DFT results

Measurements on Rh (cubic, Fm-3m) find a density of 12.4 g/cm³. DFT (r2SCAN) gives hcp metallic rhodium (P63/mmc) a D_calc of 12.37 g/cm3, a mean nearest-neighbour distance of 2.680 Å, a unit cell dimension a of 2.708 Å, a c-axis lattice parameter of 4.353 Å and an average Rh-site bond length (12 nearest neighbors) of 2.694 Å. DFT (r2SCAN) gives ordered Mo0.25W0.75 (P2/m) a D_calc of 16.96 g/cm3, a mean nearest-neighbour distance of 2.739 Å, a unit cell dimension a of 2.742 Å, a length of lattice vector b of 4.474 Å, a c-axis lattice parameter of 5.249 Å and a lattice parameter β (conventional cell) of 100.0 degrees.